formula	symmetry	functional	remark	energy of formation [eV/atom]
Rh5Si3	Pbam	r²SCAN	-	-0.8
VIr8Ni2	C2/m	r²SCAN	-	-0.2
Mg6SiCTe2	Fm-3m	r²SCAN	-	-0.3
La3UAs4	Pm-3m	SevenNet-0 (machine-learned potential)	-	-1.3
Y6MnSn2	P-62m	r²SCAN	-	-0.5
LaAu2AgAl2	P-3m1	rev-vdW-DF2	doubtful: it includes the strain energy of another functional's geometry	-0.6
Sc3Cu	Pnma	GGA-PBEsol	-	-0.1
La4O	Pm-3m	r2SCAN+rVV10	doubtful: it includes the strain energy of another functional's geometry	-1.3
AgCu9	Cmmm	r²SCAN	-	0.0
SnGeSi6	P-42m	SCAN	-	0.1
Zr3Sn	Pm-3m	GGA-PBEsol	-	-0.4
CdSn2I6	C2/m	PET-OMAD-S+D3(BJ) (machine-learned potential)	-	-0.9